Simulation summary

Task: estimate the DFT-r2SCAN result for In$_{6}$Ga (space group No. 12).
Answer: Re(ε) at 633 nm -36 and imaginary permittivity ε″ at 633 nm 21

Task: estimate the DFT-r2SCAN result for NbFe4Si2 (space group P42/mnm).
Answer: Re(ε) at 633 nm 2.7 and imaginary permittivity ε″ at 633 nm 24

Task: estimate the DFT-r2SCAN result for V$_{2}$Ni$_{5}$Rh$_{2}$ (space group No. 2).
Answer: Re(ε) at 633 nm -9.5 and imaginary permittivity ε″ at 633 nm 40

Q: What does DFT-r2SCAN give for LaMg$_{5}$Rh$_{2}$ (space group No. 71)?
A: The Re(ε) at 633 nm is -11 and the imaginary permittivity ε″ at 633 nm is 12.